Q: What does r2SCAN meta-GGA give for single-layer NbOCl$_2$ with the NbOI$_2$-type structure (biaxial strain ε = +2%, relaxation started from a polar configuration) (remark: not checked against measurements)?
A: The 2D stress along the metal-oxygen chain axis (positive if tensile) is 1.94 N/m and the 2D stress along the halogen-bridged axis (positive if tensile) is 1.53 N/m.

Q: What does DFT (PBEsol) give for single-layer NbOBr$_2$ with the NbOI$_2$-type structure (biaxial strain ε = +4%, relaxation started from a polar configuration) (remark: not checked against measurements)?
A: The 2D stress along the metal-oxygen chain axis (positive if tensile) is 3.06 N/m and the 2D stress along the halogen-bridged axis (positive if tensile) is 2.63 N/m.